At the r2SCAN+rVV10 level, the reaction O-H* + O-AlMe(OiPr)* → (O)2Al(OiPr)* + CH4 (later ligand exchange; following O-H* + AlMe2(OiPr) → O-AlMe(OiPr)* + CH4; the grafted Al is bonded to one O and one OH of the surface) on hydroxylated (0001) surface of α-Al2O3 with a bridging OH density of 15.3 nm⁻² (1.37 nm² slab cell) shows a zero-point correction to the activation barrier of -0.13 eV and a zero-point correction to the reaction energy (to the separated products) of -0.06 eV.

At the r2SCAN on r2SCAN+rVV10 geometries level, a surface Ir atom (bonded to 9 Ir, and to Zn of the adsorbate; level with the adsorbate-free surface's top heavy atom; one of 3 alike) beside reacted ZnEt2 (split into C2H5Zn (on Ir) and C2H5 (on Ir)) on bare Ir(111) (coverage 0.98 per nm²) (remark: other products may be lower) shows a Bader charge of Ir (ground state) of -0.19 e and a Bader charge of Ir (with the core hole, counting its charge) of -0.33 e.

At the ωB97M-V//ωB97X-D3(BJ) level, the gas-phase dissociative ionization e⁻ + As(OEt) → As⁺ + OEt + 2 e⁻ (remark: not checked against measurements; an atom's spin-orbit lowering may be too small; a structure keeps a stray imaginary mode) shows a thermochemical threshold energy at 0 K of 12.29 eV.

According to HSE06 on r2SCAN+rVV10 geometries, rutile TiO2 with 2 Gd for Ti and 1 O vacancy in 16 formula units (lowest arrangement found, stress-free, space group P1) (remark: not checked against measurements; the rutile cell is partly reconstructed; the rutile cell can't hold a distortion that may lower it; 4f levels left out) has a theoretical band gap of 3.7 eV.

According to r2SCAN+rVV10, a C atom (bonded to 2 H and 2 C; one of 2 alike) of gaseous (1,3-cyclohexadiene)(methylcyclopentadienyl)iridium (Ir(MeCp)(chd)) (isolated, in vacuum) has a shortest bond length C-H of 1.09 Å, a longest bond length C-H of 1.10 Å, a shortest bond length C-C of 1.52 Å and a longest bond length C-C of 1.53 Å.

At the r2SCAN+rVV10 on rev-vdW-DF2 geometries level, an ordered monolayer of the alkyne C20H38 (R-C≡CH → RCC* + ½ H2, R = octadecyl) on adsorbate-free W(110) surface (molecular coverage 4.04 nm⁻², 2 per periodic cell) (remark: this kind of calculation missed its lab check; such changes were mostly too negative) shows a change in work function on coating of -1.24 eV.

At the HSE06-D3(BJ)//r2SCAN+rVV10 level, the reaction SiH2Cl* → SiH2* + Cl* (decomposition of an adsorbed fragment; the group's Cl moves to a surface Si atom that is three or more bonds from its site, and its Si atom bonds to a surface Si atom that is two bonds from its site) at the two atoms of one dimer (Si-SiH2Cl and Si-Cl) on otherwise clean Si(001)-2×1 with one P atom substituted at the nearest equivalent top-layer site that is not bonded to the site (2.36 nm² slab cell) (remark: r2SCAN+rVV10 missed its lab check on barriers; a state with two lone dangling bonds may have a lower, spin-polarized form) shows an activation barrier (from the start of the path) of 0.59 eV and an overall barrier (largest rise from any state to a later one) of 0.59 eV.

According to HSE06 on r2SCAN geometries, Y_i in amorphous Si3N4 (q = +2, midgap Fermi level, mean over the most stable site in each supercell) (remark: not checked against measurements; a learned potential made the glass; the guest binds to a flaw of the glass in some cells; charge or spin leaves the guest in some cells; an electronic state is unsure; the glass settled further in some cells) has a solution energy (against a free Y atom) of -4.81 eV.

According to LAK on r2SCAN geometries, an O atom (bonded to 1 In and 2 Ga; 3.83 Å from the defect) at interstitial H (charge +1; as a hydroxyl; nearest metals In at 2.7 Å, In at 2.7 Å, Ga at 2.8 Å, In at 2.8 Å and In at 2.9 Å) in amorphous In-Ga-O with In:Ga = 1:1 (remark: such values missed their lab check; a learned potential made the glass; includes a lasting rearrangement of the glass) has a quadrupole coupling C_Q of ¹⁷O of 4.67 MHz.

At the RPBE on rescaled r2SCAN geometries level, interstitial H paired with Mn substituting for Al in Al (Fm-3m) (separated by 1.70 Å, 4 host atoms adjacent to both, 5 Al around H, 108-site supercell) (remark: not checked against measurements; takes r2SCAN's k-mesh correction, which is too large for this functional; the functionals find different magnetic states; may not be converged with the k-mesh) shows a binding energy (positive if they attract) of 0.098 eV.

At the PBE0-D3(BJ)//ωB97X-D3(BJ) level, the gas-phase DEA reaction HfF2Cl2 + e⁻ → HfFCl2 + F⁻ (remark: not checked against measurements) shows a thermochemical threshold energy at 0 K of 3.51 eV.

According to ωB97M-V/SMD//B3LYP-D4, the fourth transition state in the aqueous cleavage of the Si-N bond of Si(NH2)3-NHSi(CH3)3 (a cluster model of SiCN) by acid hydrolysis with H3O⁺ (3 further explicit waters, etchant at 1 mol/L, associative path; at this point: H transfer) has a Si-N Wiberg bond order (bond to the leaving group) of 0.59, an intrinsic atomic orbital charge on the central Si of 1.75 e and an intrinsic atomic orbital charge on the leaving N of -1.01 e.

At the r2SCAN on HSE06 geometries level, a P(Si)-N(i) pair in 4H-SiC (4H polytype, charge +1, spin 1/2, on the quasi-cubic site of Si, about C1 symmetry, nucleus: C with 4 Si at 1.86 to 1.88 Å, 2.83 Å from the atom with the most spin, mean of 2 alike) shows a net spin on the atom (in its Voronoi cell) of 0.023 electrons.

At the PBE0-D3(BJ)//ωB97X-D3(BJ) level, Cl atom loss from gaseous GaCl3(PH3) to form GaCl2(PH3) (remark: not checked against measurements) shows a bond dissociation energy at 0 K of 4.28 eV.

At the transition-state theory on ωB97M-V//r2SCAN+rVV10 level, WF6 adsorbed on a-Si3N4 surface bearing 4.3 NH2 groups and 4.3 NH groups per nm² (lateral cell area: 1.16 nm²) (remark: not checked against measurements; one patch of a glass that a learned potential made; the adsorbed molecule has a nearly broken bond; the slab has a lower form) shows a Arrhenius activation energy of molecular desorption (250 °C) of 1.20 eV, a log10 of the rate constant of molecular desorption in s⁻¹ (150 °C) of 4.7, a log10 of the rate constant of molecular desorption in s⁻¹ (250 °C) of 7.4, a log10 of the rate constant of molecular desorption in s⁻¹ (350 °C) of 9.3 and a log10 of the rate constant of molecular desorption in s⁻¹ (450 °C) of 10.6.

According to RPBE on r2SCAN+rVV10 geometries, single Ta atom on free-standing ML 1H-WSe2 with an in-plane Se divacancy, both vacancies in the top face at adjacent sites (remark: the same calculation in r2SCAN+rVV10 missed its lab check) has a binding energy (at its deepest site, against the free atom, positive if bound) of 5.92 eV, an energy relative to the free atom (at the transition state for passing through) of -1.44 eV, an energy relative to an adatom on the pristine sheet (at its deepest site) of -4.73 eV and an energy relative to an adatom on the pristine sheet (at the transition state for passing through) of -0.25 eV.